First-principles data

compound & space group & theory & result & lab value \\
\hline
rutile niobium(IV) oxide & - & GGA-PBE & density 5.769 g/cm³; mean distance to the nearest neighbour 2.031 Å; lattice constant a 4.962 Å; lattice constant c 2.920 Å; mean distance from the Nb site to its 6 nearest neighbours 2.062 Å & density = 5.9 g/cm³ (rutile type), a = 4.84 Å (rutile) \\
B2NP & P-6m2 & rev-vdW-DF2 & density 2.269 g/cm³; mean distance to the nearest neighbour 1.687 Å; lattice constant a 2.921 Å; lattice constant c 6.594 Å; mean distance from the B site to its 3 nearest neighbours 1.687 Å & - \\
Mg6S5Se & P3m1 & GGA-PBE & density 2.252 g/cm³; mean distance to the nearest neighbour 2.474 Å; lattice constant a 4.064 Å; lattice constant c 19.85 Å; mean distance from the Mg site to its 4 nearest neighbours 2.487 Å & - \\
cubic LuTbFe₄ & F4̄3m & GGA-PBEsol & density 10.62 g/cm³; mean distance to the nearest neighbour 2.631 Å; lattice constant a 7.038 Å; mean distance from the Tb site to its 16 nearest neighbours 2.950 Å & - \\